First-principles data

* iridium oxide IrO2 in P4_2/mnm, tetragonal, Rh impurity, chemical-potential range limited by precipitation of the pure elements or by vacancies forming spontaneously, without other compounds as competing phases: RPBE on r²SCAN geometries (remark: not checked against measurements) Q_int (equilibrium, Ir-rich, from the most stable site) 5.40 eV, Q_int (equilibrium, O-rich, from the most stable site) 7.22 eV
* titanium silicide TiSi2 in Cmcm, orthorhombic, Ag impurity, chemical-potential range limited by precipitation of the pure elements or by vacancies forming spontaneously, without other compounds as competing phases: r²SCAN (remark: not checked against measurements) Q_int (equilibrium, Ti-rich, from the most stable site) 6.17 eV, Q_int (equilibrium, Si-rich, from the most stable site) 5.47 eV
* hafnium carbide HfC in Fm-3m, cubic, Fe impurity, chemical-potential range limited by precipitation of the pure elements or by vacancies forming spontaneously, without other compounds as competing phases: optB86b-vdW on r²SCAN geometries (remark: not checked against measurements) Q_int (equilibrium, Hf-rich, from the most stable site) 2.89 eV, Q_int (equilibrium, C-rich, from the most stable site) 4.30 eV
* ruthenium silicide RuSi in Pm-3m, cubic, Os impurity, chemical-potential range limited by precipitation of the pure elements or by vacancies forming spontaneously, without other compounds as competing phases: PBEsol on r²SCAN geometries (remark: not checked against measurements) Q_int (equilibrium, Ru-rich, from the most stable site) 8.72 eV, Q_int (equilibrium, Si-rich, from the most stable site) 9.64 eV
* TiSi in Pnma, dissolved Cd, rich limits set by the pure elements or spontaneous vacancies, ignoring other compounds: r²SCAN (remark: not checked against measurements) Q_int (equilibrium, Ti-rich, from the most stable site) 7.17 eV, Q_int (equilibrium, Si-rich, from the most stable site) 5.87 eV
* molybdenum nitride MoN in Pnma, orthorhombic, Ir impurity, chemical-potential range limited by precipitation of the pure elements or by vacancies forming spontaneously, without other compounds as competing phases: optB86b-vdW on r²SCAN geometries (remark: not checked against measurements; the perfect host can distort, which makes this less sure; this route is in doubt) Q_int (equilibrium, Mo-rich, from the most stable site) 7.01 eV, Q_int (equilibrium, N-rich, from the most stable site) 8.09 eV
* NbSi2 in P6222, dissolved Ni, rich limits set by the pure elements or spontaneous vacancies, ignoring other compounds: optB86b-vdW on r²SCAN geometries (remark: not checked against measurements) Q_int (equilibrium, Nb-rich, from the most stable site) 2.90 eV, Q_int (equilibrium, Si-rich, from the most stable site) 2.25 eV
* iridium silicide IrSi in Pnma, orthorhombic, Ag impurity, chemical-potential range limited by precipitation of the pure elements or by vacancies forming spontaneously, without other compounds as competing phases: PBEsol on r²SCAN geometries (remark: not checked against measurements) Q_int (equilibrium, Ir-rich, from the most stable site) 2.91 eV, Q_int (equilibrium, Si-rich, from the most stable site) 4.36 eV
* NiSi2 in Fm-3m, dissolved Pt, rich limits set by the pure elements or spontaneous vacancies, ignoring other compounds: RPBE on r²SCAN geometries (remark: not checked against measurements) Q_int (equilibrium, Ni-rich, from the most stable site) 4.19 eV, Q_int (equilibrium, Si-rich, from the most stable site) 3.83 eV
* hafnium boride HfB2 in P6/mmm, hexagonal, Mg impurity, chemical-potential range limited by precipitation of the pure elements or by vacancies forming spontaneously, without other compounds as competing phases: r²SCAN (remark: not checked against measurements; may not be converged with the cell's size; this route is in doubt) Q_int (equilibrium, Hf-rich, from the most stable site) 11.34 eV, Q_int (equilibrium, B-rich, from the most stable site) 14.55 eV
* titanium carbide TiC in Fm-3m, cubic, Fe impurity, chemical-potential range limited by precipitation of the pure elements or by vacancies forming spontaneously, without other compounds as competing phases: r²SCAN (remark: not checked against measurements) Q_int (equilibrium, Ti-rich, from the most stable site) 4.58 eV, Q_int (equilibrium, C-rich, from the most stable site) 5.38 eV
* NbC in Fm-3m, dissolved Cr, rich limits set by the pure elements or spontaneous vacancies, ignoring other compounds: r²SCAN (remark: not checked against measurements; this route is in doubt) Q_int (equilibrium, Nb-rich, from the most stable site) 6.96 eV, Q_int (equilibrium, C-rich, from the most stable site) 7.02 eV
* tungsten silicide WSi2 in I4/mmm, tetragonal, Cd impurity, chemical-potential range limited by precipitation of the pure elements or by vacancies forming spontaneously, without other compounds as competing phases: r²SCAN (remark: not checked against measurements; may not be converged with the cell's size; a lower, disordered structure isn't counted; this route is in doubt) Q_int (equilibrium, W-rich, from the most stable site) 7.21 eV, Q_int (equilibrium, Si-rich, from the most stable site) 6.74 eV